First-principles data

With r2SCAN, we obtain for Ga impurity in hexagonal TaN [P-62m, #189] (Δμi ≤ 0 and vacancy E_f ≥ 0 as the only bounds on the rich limits, no limits from other compounds) (remark: this method missed its lab check; may not be converged with the cell's size; this route is in doubt) an equilibrium activation energy of diffusion by Ta vacancies, from its most stable site (Ta-rich) of 7.32 eV and an equilibrium activation energy of diffusion by Ta vacancies, from its most stable site (N-rich) of 4.62 eV.
Calculations on Rh impurity in cubic TaC [Fm-3m, #225] (Δμi ≤ 0 and vacancy E_f ≥ 0 as the only bounds on the rich limits, no limits from other compounds) with RPBE on r²SCAN geometries (remark: the same calculation in r2SCAN missed its lab check) yield an equilibrium activation energy of diffusion by Ta vacancies, from its most stable site (Ta-rich) of 6.59 eV, an equilibrium activation energy of diffusion by C vacancies, from its most stable site (Ta-rich) of 3.50 eV, an equilibrium activation energy of diffusion by Ta vacancies, from its most stable site (C-rich) of 6.17 eV and an equilibrium activation energy of diffusion by C vacancies, from its most stable site (C-rich) of 4.75 eV.
With optB86b-vdW on r²SCAN geometries, we obtain for Pd impurity in hexagonal TaSi2 [P6_222, #180] (Δμi ≤ 0 and vacancy E_f ≥ 0 as the only bounds on the rich limits, no limits from other compounds) (remark: the same calculation in r2SCAN missed its lab check; this route is in doubt) an equilibrium activation energy of diffusion by Ta vacancies, from its most stable site (Ta-rich) of 10.05 eV and an equilibrium activation energy of diffusion by Ta vacancies, from its most stable site (Si-rich) of 6.76 eV.